Calculated properties

With RPBE, we obtain for solute H at a Σ = 3 (110) twist boundary in BCC Mo (one solute per 0.84 nm² of boundary area) (remark: the same calculation in r2SCAN missed its lab check) a segregation energy at the most stable site, relative to an interstitial site in bulk Mo (negative = favorable segregation) of -0.52 eV.
Calculations on the elementary step *Ru(tmm)(CO) → *Ru(CO) + *tmm over Ru(0001) (tmm: trimethylenemethane) with rev-vdW-DF2 (remark: this method puts whole depositions too far uphill) yield a reaction energy at infinite separation of the adsorbed species of 0.10 eV.